We ran HSE06 ΔSCF on r2SCAN+rVV10 geometries on an I atom (in I3Ti; bonded to Ti, and to Hf of the surface) of reacted TiI4 (split into I3Ti (on Hf and O) and I (on Hf)) on clean m-HfO2(-111) (adsorbate coverage of 0.76 per nm²) (remark: not checked against measurements; other products may be lower) and found that its core-level I 3d5/2 binding-energy shift (relative to I bonded to Ti in gaseous titanium tetraiodide) is -1.36 eV.
When an I atom (bonded to Hf) of intact adsorbed HfI4 on clean (101) face of TiO2 in the anatase structure (adsorbate coverage of 0.86 per nm²) is calculated with r2SCAN ΔSCF on r2SCAN+rVV10 geometries (remark: not checked against measurements), the core-level I 3d5/2 binding-energy shift (relative to I bonded to Hf in gaseous HfI4) is -2.62 eV, the initial-state part of the I 3d5/2 shift (relative to I bonded to Hf in gaseous HfI4) is -1.36 eV and the final-state (screening) part of the I 3d5/2 shift (relative to I bonded to Hf in gaseous HfI4) is -1.26 eV.
We ran PBEsol ΔSCF on r2SCAN+rVV10 geometries on an I atom (in H2ISi; bonded to Si) of reacted SiH2I2 (split into H2ISi (on As) and I (on Ga)) on GaAs(110) (clean surface) (adsorbate coverage of 0.74 per nm²) (remark: not checked against measurements; other products may be lower) and found that its core-level I 3d5/2 binding-energy shift (relative to I bonded to Si in gaseous SiH2I2) is -1.24 eV.